Simulation summary

When a substrate-free HfO2 film with a thickness of 6 cation layers, cut parallel to the (010) plane of the polar Pca21 crystal (polar axis c, 2×1 cell, bare, doped with 1 Al for Hf and 1 interstitial H per 53 Å² cell, dopants in the second cation layer at the face with the higher vacuum level before doping) is calculated with r²SCAN+rVV10 (remark: not checked against measurements), the mean change on doping in the bond vectors of cation layer 1 (counted from the face with the higher vacuum level before doping) is 0.11 Å, the mean change on doping in the bond vectors of cation layer 2 (counted from the face with the higher vacuum level before doping) is 0.25 Å, the mean change on doping in the bond vectors of cation layer 3 (counted from the face with the higher vacuum level before doping) is 0.59 Å, the mean change on doping in the bond vectors of cation layer 4 (counted from the face with the higher vacuum level before doping) is 0.08 Å, the mean change on doping in the bond vectors of cation layer 5 (counted from the face with the higher vacuum level before doping) is 0.04 Å and the mean change on doping in the bond vectors of cation layer 6 (counted from the face with the higher vacuum level before doping) is 0.02 Å.

We ran r²SCAN+rVV10 on a slab model of the monoclinic HfO2 (-111) surface (P21/c, free-standing, 6 cation layers) (bare, doped with 1 Si for Hf per 44 Å² cell, dopants in the second cation layer) (remark: not checked against measurements) and found that its mean change on doping in the bond vectors of cation layer 1 (counted from the face near the dopants) is 0.11 Å, its mean change on doping in the bond vectors of cation layer 2 (counted from the face near the dopants) is 0.29 Å, its mean change on doping in the bond vectors of cation layer 3 (counted from the face near the dopants) is 0.13 Å, its mean change on doping in the bond vectors of cation layer 4 (counted from the face near the dopants) is 0.06 Å, its mean change on doping in the bond vectors of cation layer 5 (counted from the face near the dopants) is 0.03 Å and its mean change on doping in the bond vectors of cation layer 6 (counted from the face near the dopants) is 0.02 Å.

When a slab model of the monoclinic HfO2 (001) surface (P21/c, free-standing, 6 cation layers) (2×1 cell, bare, doped with 1 Zr for Hf per 53 Å² cell, dopants in the second cation layer) is calculated with r²SCAN+rVV10 (remark: not checked against measurements), the mean change on doping in the bond vectors of cation layer 1 (counted from the face near the dopants) is 0.01 Å, the mean change on doping in the bond vectors of cation layer 2 (counted from the face near the dopants) is 0.01 Å, the mean change on doping in the bond vectors of cation layer 3 (counted from the face near the dopants) is 0.01 Å, the mean change on doping in the bond vectors of cation layer 4 (counted from the face near the dopants) is 0.00 Å, the mean change on doping in the bond vectors of cation layer 5 (counted from the face near the dopants) is 0.00 Å and the mean change on doping in the bond vectors of cation layer 6 (counted from the face near the dopants) is 0.00 Å.

We ran r²SCAN+rVV10 on a t-Hf0.5Zr0.5O2 (101) slab in vacuum (P42/nmc, 6 cation layers) (indexed on a 3.6 × 3.6 × 5.2 Å cell, Hf and Zr in alternate planes, bare, doped with 1 Ce for Hf per 45 Å² cell, dopants in the middle layers) (remark: not checked against measurements) and found that its mean change on doping in the bond vectors of cation layer 1 (counted from the surface, mean of both faces) is 0.07 Å, its mean change on doping in the bond vectors of cation layer 2 (counted from the surface, mean of both faces) is 0.07 Å and its mean change on doping in the bond vectors of cation layer 3 (counted from the surface, mean of both faces) is 0.10 Å.

We ran r²SCAN+rVV10 on a substrate-free ZrO2 film with a thickness of 6 cation layers, cut parallel to the (001) plane of the polar Pca21 crystal (polar axis c, 1×2 cell, with 2 × (OH⁻ added on the positive face and H⁺ added on the negative face), doped with 2 Gd for Zr and 1 O vacancy per 53 Å² cell, dopants in the middle layers) (remark: not checked against measurements; the doped film is only metastable) and found that its mean change on doping in the bond vectors of cation layer 1 (counted from the polarization's positive face) is 0.03 Å, its mean change on doping in the bond vectors of cation layer 2 (counted from the polarization's positive face) is 0.05 Å, its mean change on doping in the bond vectors of cation layer 3 (counted from the polarization's positive face) is 0.18 Å, its mean change on doping in the bond vectors of cation layer 4 (counted from the polarization's positive face) is 0.36 Å, its mean change on doping in the bond vectors of cation layer 5 (counted from the polarization's positive face) is 0.53 Å and its mean change on doping in the bond vectors of cation layer 6 (counted from the polarization's positive face) is 0.49 Å.

When a suspended 6-cation-layer-thick TiO2 membrane cut parallel to the (101) plane of anatase (I41/amd) (2×1 cell, bare, doped with 2 Lu for Ti and 1 O vacancy per 39 Å² cell, dopants in the outermost cation layer) is calculated with r²SCAN+rVV10 (remark: not checked against measurements), the mean change on doping in the bond vectors of cation layer 1 (counted from the face near the dopants) is 0.82 Å, the mean change on doping in the bond vectors of cation layer 2 (counted from the face near the dopants) is 0.16 Å, the mean change on doping in the bond vectors of cation layer 3 (counted from the face near the dopants) is 0.06 Å, the mean change on doping in the bond vectors of cation layer 4 (counted from the face near the dopants) is 0.03 Å, the mean change on doping in the bond vectors of cation layer 5 (counted from the face near the dopants) is 0.01 Å and the mean change on doping in the bond vectors of cation layer 6 (counted from the face near the dopants) is 0.01 Å.

We ran r²SCAN+rVV10 on a substrate-free Hf0.5Zr0.5O2 film with a thickness of 6 cation layers, cut parallel to the (001) plane of the polar Pca21 crystal (polar axis c, Hf and Zr in alternate planes, 1×2 cell, with 2 × (OH⁻ added on the positive face and H⁺ added on the negative face), doped with 1 Ti for Hf per 53 Å² cell, dopants in the outermost cation layer at the polarization's negative face) (remark: not checked against measurements) and found that its mean change on doping in the bond vectors of cation layer 1 (counted from the polarization's positive face) is 0.00 Å, its mean change on doping in the bond vectors of cation layer 2 (counted from the polarization's positive face) is 0.01 Å, its mean change on doping in the bond vectors of cation layer 3 (counted from the polarization's positive face) is 0.02 Å, its mean change on doping in the bond vectors of cation layer 4 (counted from the polarization's positive face) is 0.04 Å, its mean change on doping in the bond vectors of cation layer 5 (counted from the polarization's positive face) is 0.15 Å and its mean change on doping in the bond vectors of cation layer 6 (counted from the polarization's positive face) is 0.40 Å.

When a slab model of the monoclinic ZrO2 (-111) surface (P21/c, free-standing, 6 cation layers) (bare, doped with 2 Al for Zr and 1 O vacancy per 44 Å² cell, dopants in the middle layers) is calculated with r²SCAN+rVV10 (remark: not checked against measurements; the doped film is only metastable), the mean change on doping in the bond vectors of cation layer 1 (counted from the surface, mean of both faces) is 0.10 Å, the mean change on doping in the bond vectors of cation layer 2 (counted from the surface, mean of both faces) is 0.15 Å and the mean change on doping in the bond vectors of cation layer 3 (counted from the surface, mean of both faces) is 0.38 Å.

We ran r²SCAN+rVV10 on a slab model of the monoclinic HfO2 (001) surface (P21/c, free-standing, 6 cation layers) (2×1 cell, bare, doped with 2 Y for Hf and 1 O vacancy per 53 Å² cell, dopants in the outermost cation layer) (remark: not checked against measurements) and found that its mean change on doping in the bond vectors of cation layer 1 (counted from the face near the dopants) is 0.68 Å, its mean change on doping in the bond vectors of cation layer 2 (counted from the face near the dopants) is 0.17 Å, its mean change on doping in the bond vectors of cation layer 3 (counted from the face near the dopants) is 0.07 Å, its mean change on doping in the bond vectors of cation layer 4 (counted from the face near the dopants) is 0.03 Å, its mean change on doping in the bond vectors of cation layer 5 (counted from the face near the dopants) is 0.02 Å and its mean change on doping in the bond vectors of cation layer 6 (counted from the face near the dopants) is 0.01 Å.

When a free-standing (-111) film of 6 cation layers cut from monoclinic (P21/c) ZrO2 (with 2 H2O taken up on each face, doped with 1 La for Zr and 1 interstitial H per 44 Å² cell, dopants in the middle layers) is calculated with r²SCAN+rVV10 (remark: not checked against measurements), the mean change on doping in the bond vectors of cation layer 1 (counted from the surface, mean of both faces) is 0.06 Å, the mean change on doping in the bond vectors of cation layer 2 (counted from the surface, mean of both faces) is 0.09 Å and the mean change on doping in the bond vectors of cation layer 3 (counted from the surface, mean of both faces) is 0.18 Å.

We ran r²SCAN+rVV10 on a substrate-free HfO2 film with a thickness of 6 cation layers, cut parallel to the (001) plane of the polar Pca21 crystal (polar axis c, 1×2 cell, with 2 × (OH⁻ added on the positive face and H⁺ added on the negative face), doped with 1 Ce for Hf per 52 Å² cell, dopants in the outermost cation layer at the polarization's negative face) (remark: not checked against measurements) and found that its mean change on doping in the bond vectors of cation layer 1 (counted from the polarization's positive face) is 0.00 Å, its mean change on doping in the bond vectors of cation layer 2 (counted from the polarization's positive face) is 0.01 Å, its mean change on doping in the bond vectors of cation layer 3 (counted from the polarization's positive face) is 0.02 Å, its mean change on doping in the bond vectors of cation layer 4 (counted from the polarization's positive face) is 0.04 Å, its mean change on doping in the bond vectors of cation layer 5 (counted from the polarization's positive face) is 0.20 Å and its mean change on doping in the bond vectors of cation layer 6 (counted from the polarization's positive face) is 0.34 Å.

We ran r²SCAN+rVV10 on a substrate-free HfO2 film with a thickness of 6 cation layers, cut parallel to the (111) plane of the polar Pca21 crystal (polar axis c, with 1 × (OH⁻ added on the positive face and H⁺ added on the negative face), doped with 2 N for O and 1 O vacancy per 45 Å² cell, dopants in the outermost cation layer at the polarization's negative face) (remark: not checked against measurements; includes a lasting rearrangement of the host) and found that its mean change on doping in the bond vectors of cation layer 1 (counted from the polarization's positive face) is 0.00 Å, its mean change on doping in the bond vectors of cation layer 2 (counted from the polarization's positive face) is 0.00 Å, its mean change on doping in the bond vectors of cation layer 3 (counted from the polarization's positive face) is 0.00 Å, its mean change on doping in the bond vectors of cation layer 4 (counted from the polarization's positive face) is 0.02 Å, its mean change on doping in the bond vectors of cation layer 5 (counted from the polarization's positive face) is 0.10 Å and its mean change on doping in the bond vectors of cation layer 6 (counted from the polarization's positive face) is 0.56 Å.

When a free-standing (101) film of 6 cation layers cut from tetragonal (P42/nmc) ZrO2 (indexed on a 3.6 × 3.6 × 5.2 Å cell, with 2 H2O taken up on each face, doped with 1 Ti for Zr per 45 Å² cell, dopants in the second cation layer) is calculated with r²SCAN+rVV10 (remark: not checked against measurements), the mean change on doping in the bond vectors of cation layer 1 (counted from the face near the dopants) is 0.45 Å, the mean change on doping in the bond vectors of cation layer 2 (counted from the face near the dopants) is 0.22 Å, the mean change on doping in the bond vectors of cation layer 3 (counted from the face near the dopants) is 0.10 Å, the mean change on doping in the bond vectors of cation layer 4 (counted from the face near the dopants) is 0.04 Å, the mean change on doping in the bond vectors of cation layer 5 (counted from the face near the dopants) is 0.01 Å and the mean change on doping in the bond vectors of cation layer 6 (counted from the face near the dopants) is 0.01 Å.

When a t-Hf0.5Zr0.5O2 (101) slab in vacuum (P42/nmc, 6 cation layers) (indexed on a 3.6 × 3.6 × 5.2 Å cell, Hf and Zr in alternate planes, bare, doped with 1 La for Hf and 1 interstitial H per 45 Å² cell, dopants in the middle layers) is calculated with r²SCAN+rVV10 (remark: not checked against measurements; the doped film is only metastable), the mean change on doping in the bond vectors of cation layer 1 (counted from the surface, mean of both faces) is 0.17 Å, the mean change on doping in the bond vectors of cation layer 2 (counted from the surface, mean of both faces) is 0.17 Å and the mean change on doping in the bond vectors of cation layer 3 (counted from the surface, mean of both faces) is 0.26 Å.

When a t-ZrO2 (101) slab in vacuum (P42/nmc, 6 cation layers) (indexed on a 3.6 × 3.6 × 5.2 Å cell, bare, doped with 2 Dy for Zr and 1 O vacancy per 45 Å² cell, dopants in the outermost cation layer) is calculated with r²SCAN+rVV10 (remark: not checked against measurements), the mean change on doping in the bond vectors of cation layer 1 (counted from the face near the dopants) is 0.48 Å, the mean change on doping in the bond vectors of cation layer 2 (counted from the face near the dopants) is 0.24 Å, the mean change on doping in the bond vectors of cation layer 3 (counted from the face near the dopants) is 0.07 Å, the mean change on doping in the bond vectors of cation layer 4 (counted from the face near the dopants) is 0.02 Å, the mean change on doping in the bond vectors of cation layer 5 (counted from the face near the dopants) is 0.02 Å and the mean change on doping in the bond vectors of cation layer 6 (counted from the face near the dopants) is 0.05 Å.

We ran r²SCAN+rVV10 on a substrate-free ZrO2 film with a thickness of 6 cation layers, cut parallel to the (100) plane of the polar Pca21 crystal (polar axis c, 1×2 cell, bare, doped with 1 Ca for Zr and 1 O vacancy per 51 Å² cell, dopants in the outermost cation layer) (remark: not checked against measurements; the doped film is only metastable) and found that its mean change on doping in the bond vectors of cation layer 1 (counted from the face near the dopants) is 0.73 Å, its mean change on doping in the bond vectors of cation layer 2 (counted from the face near the dopants) is 0.46 Å, its mean change on doping in the bond vectors of cation layer 3 (counted from the face near the dopants) is 0.21 Å, its mean change on doping in the bond vectors of cation layer 4 (counted from the face near the dopants) is 0.09 Å, its mean change on doping in the bond vectors of cation layer 5 (counted from the face near the dopants) is 0.06 Å and its mean change on doping in the bond vectors of cation layer 6 (counted from the face near the dopants) is 0.04 Å.